crystal; case; theory; result
wurtzite AlN alloyed with Ca and Zr at 8.33% and 8.33% of the cation sites, respectively; no applied stress, one SQS realization with cell contents Al40Ca4Zr4N48; r2SCAN+rVV10; "mean Bader charge of Al 2.49 e; mean Bader charge of Ca 1.43 e; mean Bader charge of Zr 2.30 e; mean Bader charge of N -2.39 e"
the reaction CH3* → CH2* + H* on Al/Ni-terminated NiAl(110) precovered with 5.3 CH3 per nm²; 0.94 nm² cell; harmonic transition-state theory on RPBE//rev-vdW-DF2; "log10 of the forward rate constant in s⁻¹ (200 °C) 3.1; log10 of the forward rate constant in s⁻¹ (300 °C) 4.9; log10 of the forward rate constant in s⁻¹ (400 °C) 6.1; log10 of the backward rate constant in s⁻¹ (300 °C, per site at unit coverages) 7.1"